DFT results

At the HSE06 ΔSCF on r²SCAN+rVV10 geometries level, a surface Hf atom (bonded to 6 O, and to O of the adsorbate; 1.8 Å below the adsorbate-free surface's top heavy atom; one of 2 alike) beside the adsorbed product of the step OH* + MeSO3H → O3SMe* + H2O on hydroxylated monoclinic HfO2(-111), with 2.3 terminal OH and 2.3 bridging OH per nm² (coverage 0.76 per nm²) (remark: its lab check passed, but had no case like this; the product may have lower forms; less sure for a transition metal in a compound) shows a Hf 4f7/2 core-level shift with respect to the substrate line of 0.15 eV.